Simulation summary

HfPTe in C2/m, neutral tellurium vacancy (V_Te), 30-atom cell
functional: r²SCAN
mean radial shift ⟨Δr⟩ of the defect's first neighbours (negative if inward): 0.155 Å
maximum host-atom displacement: 0.195 Å

zinc-blende AlSb
functional: r²SCAN
unit-cell parameter a: 6.177 Å
expt.: a = 6.136 Å (sphalerite, 298 K)

ZrCoGe (001) surface in P4/nmm, 6.4 Å film
functional: TM
near-Fermi-level density of states (DOS, window half-width ≈ 0.2 eV): 0.536 states/eV per atom
spin polarisation of the electronic states near the Fermi level: -34.16 %
largest atomic spin magnetic moment: 0.851 μB

Fe5Ge3 in P63/mcm, iron-site cobalt (Co_Fe) (8-fold site), 1 in 20
functional: GGA-PBEsol
near-Fermi-level density of states (DOS, window half-width ≈ 0.4 eV): 0.947 states/eV per atom
spin polarisation of the electronic states near the Fermi level: -56.43 %
M_tot per cell: 33.12 μB
largest atomic spin magnetic moment: 2.027 μB

Ti2GaC (11-20) surface in R-3m, 7.6 Å film
functional: GGA-PBEsol
calculated band gap E_g: 0.00 eV

Zn7S5Se2 in Imm2, neutral sulfur vacancy (V_S) (site 1 of 3), 28-atom cell, from the pure elements
functional: PET-OMat-S (machine-learned potential)
formation energy E_f: 3.54 eV

VPt12Au3 in P4/mmm, neutral gold vacancy (Vac_Au) (site 2 of 2), 32-atom cell
functional: GGA-PBEsol
near-Fermi-level density of states (DOS, window half-width ≈ 0.4 eV): 1.083 states/eV per atom
spin polarisation of the electronic states near the Fermi level: 1.91 %
largest atomic spin magnetic moment: 0.471 μB

PtCu2Al (010) surface in C2/m, 8.3 Å film
functional: r²SCAN
workfunction: 4.42 eV

In3PAs2 in Imm2
functional: r²SCAN
V/N: 27.5 Å³/atom

Zr2FeIn, (110) film, about 9 Å thick (on the ordered crystal's own axes), with Ga for the outermost In
functional: HSE06
near-Fermi-level density of states (DOS, window half-width ≈ 0.2 eV): 0.389 states/eV per atom

WCoNi2 (100) surface in I4/mmm, 7.0 Å film
functional: HSE06
calculated band gap E_g: 0.00 eV

ilmenite-type ZnSnO3 (10-11) surface in R-3, 17.5 Å film
functional: r²SCAN+D3(BJ)-ATM
surface energy γ: 2.04 J m-2

InSn3Te4 in P4/mmm
functional: GGA-PBEsol
near-Fermi-level density of states (DOS, window half-width ≈ 0.4 eV): 0.274 states/eV per atom

K2TlVSe4 in I-42m, (001) surface, 19.1 Å film
functional: AM05
ionization energy: 5.09 eV

La4RhPd in P4/mcc, (101) surface, 7.1 Å film
functional: HSE06
calculated band gap E_g: 0.00 eV

SrPdTe (110) surface in I41md, 14.1 Å film
functional: r²SCAN
ionization energy: 3.74 eV

WTi3Mo2C6 in C2/m, neutral titanium vacancy (V_Ti) (site 2 of 2), 36-atom cell
functional: r²SCAN
mean radial shift ⟨Δr⟩ of the defect's first neighbours (negative if inward): 0.021 Å
maximum host-atom displacement: 0.126 Å

MoCo3Si2Ge2 in P1
functional: WC
remark: doubtful: it includes the strain energy of another functional's geometry
formation energy: -0.28 eV per atom

Rb2MgFeH6 in P-3m1
functional: AM05
elastic modulus C44: 6.52 GPa
Poisson's ratio (Hill): 0.239
longitudinal sound velocity v_l (polycrystalline): 3.778 km/s
transverse sound velocity v_t of the polycrystalline aggregate: 2.212 km/s
Debye characteristic temperature from elastic data: 294.9 K

BaAuSn, (100) film, about 10 Å thick (on the ordered crystal's own axes), with Sb for the outermost Sn
functional: r²SCAN
near-Fermi-level density of states (DOS, window half-width ≈ 0.2 eV): 0.282 states/eV per atom

La2ScPt4Ga3 in P-4m2, neutral carbon at an interstitial site (C_i), 30-atom cell, from the pure elements
functional: PET-OMAD-S (machine-learned potential)
formation energy E_f: 1.33 eV

Sc5PtAu4 in P4/mmm, scandium-site titanium (Ti_Sc) (site 2 of 3), 1 in 20
functional: r²SCAN
avg. dopant–NN distance (8 neighbors): 2.808 Å
ΔV_atom/V_atom: -0.579 %

ordered PtS1.5Se0.5 in P21/m
functional: HSE06+D3
V/N: 19.4 Å³/atom

Sc5Ru4In in P4/mmm
functional: r²SCAN+rVV10
near-Fermi-level density of states (DOS, window half-width ≈ 0.2 eV): 0.541 states/eV per atom

ordered Hf0.5Zr0.5Ag (110) surface in P4mm, 9.7 Å film
functional: r²SCAN
workfunction: 4.23 eV

Sr2MgBiP in Cmc21
functional: LDA
hole effective mass m_h* harmonically averaged over directions: 0.183 m_0

RhBr3, Te substituting for Br in a sheet, 1 in 24
functional: r²SCAN
remark: doubtful
ionization energy: 6.37 eV

Sr2GeO4 in P21/c, oxygen-site hydrogen (H_O) (site 3 of 4), 1 in 16
functional: r²SCAN+D3(BJ)
M_tot per cell: 1 μB
largest atomic spin magnetic moment: 0.146 μB

Sn2Ge6Se3STe4 in Pm
functional: GGA-PBEsol
remark: doubtful: the gap is so narrow that the bands may be inverted
hole effective mass m_h* harmonically averaged over directions: 0.121 m_0

MgLa12Al3 in P4/mmm, neutral aluminum vacancy (V_Al) (site 1 of 2), 32-atom cell, from the pure elements
functional: HSE06
remark: doubtful: it includes the strain energy of another functional's geometry
formation energy E_f: 2.77 eV

Mo3Cu4Al4 in Cm, copper-site silver (Ag_Cu) (site 4 of 4), 1 in 12
functional: PET-OMat-S (machine-learned potential)
substitutional energy: 0.73 eV

CsCl-type RuAl, ruthenium-site titanium (Ti_Ru), 1 in 16
functional: HSE06
near-Fermi-level density of states (DOS, window half-width ≈ 0.4 eV): 0.471 states/eV per atom